1. K8Sc9Zr18O18N18 [P3m1]: r²SCAN D_calc 5.18 g/cm^3, decomposition energy ΔEd (compound minus competing phases) 33 meV/atom, energy of cohesion 6.47 eV per atom, electronic density of states at the Fermi level N(EF) 0.06 per eV per atom